According to PBE, LiAg2Al (space group P4/mmm, no. 123) has a bulk modulus of 68 GPa. At the LDA level, LiLaIn6 (space group P4/mmm, no. 123) (+3% uniaxial deformation along [110], cell otherwise fixed) shows a calculated band gap of 0.00 eV. At the MACE-MPA-0 (machine-learned potential) level, LaFe3Si2 (space group P6/mmm, no. 191) (under biaxial strain of +1.2% in the (0001) plane) shows an energy relative to the unstrained cell of 2.885 meV/atom and a mean in-plane stress, positive in tension of 2.428 GPa. At the PBE level, Hg2ZnTe3 (space group C2) shows a bulk modulus of 16 GPa. According to PBEsol, antiperovskite Ti3TlC has a density of states within about 0.2 eV of the Fermi level of 0.804 states/eV per atom. According to PBE, LaPbAlNbO6 (space group F-43m, no. 216) (under biaxial strain of +1% in the (111) plane) has a density of states within about 0.2 eV of the Fermi level of 0.539 states/eV per atom, an energy relative to the unstrained cell of 1.351 meV/atom and a mean in-plane stress, positive in tension of 1.951 GPa. According to SevenNet-0 (machine-learned potential), CrW3C2N2 (space group Fmm2, no. 42) (remark: without LO-TO splitting) has a highest zone-center phonon frequency of 588 cm-1. At the r²SCAN level, Ru5Pt3 (space group P-6m2) (+2.4% biaxial strain in the (0001) plane) shows a density of states within about 0.2 eV of the Fermi level of 1.140 states/eV per atom and a mean in-plane stress, positive in tension of 11.42 GPa. According to PBE, FeAg (space group R-3m) (+0.8% biaxial strain in the (10-10) plane) has a net magnetic moment of 1.42 μB/atom. At the MACE-MPA-0 (machine-learned potential) level, rhombohedral BiFeO3 (under biaxial strain of +1% in the (0001) plane) shows an energy relative to the unstrained cell of 2.327 meV/atom and a mean in-plane stress, positive in tension of 2.806 GPa. At the MACE-MPA-0 (machine-learned potential) level, LaScRu2O6 (space group R3, no. 146) (remark: without LO-TO splitting) shows a highest zone-center phonon frequency of 501 cm-1. At the PBE+U level, FeNi2As2O8 (space group Cmce, no. 64) shows a volume of 11.2 Å³/atom. At the PBE level, AgNSe3 (space group R3c, no. 161) (remark: doubtful: it relaxed to a cell whose proportions differ from the given one's by over 8%; without LO-TO splitting) shows a highest zone-center phonon frequency of 589 cm-1. At the PBE level, ordered Hf0.5Zr0.5N (space group C2/m, no. 12) shows a lattice constant a of 12.25 Å, a lattice constant b of 3.176 Å, a lattice constant c of 5.503 Å, a density of 10.34 g/cm³, a mean distance to the nearest neighbour of 2.278 Å and a β of the conventional cell of 116.7 °. At the PET-MAD-S 1.6 (machine-learned potential) level, In6GaSb2As5 (space group R3m, no. 160) shows a bulk modulus of 52 GPa. As measured, LiCl (Fm-3m) has a band gap of 9.4 eV (NaCl structure). At the GW (G0W0@LDA) level, B1 LiCl shows a calculated band gap of 9.10 eV.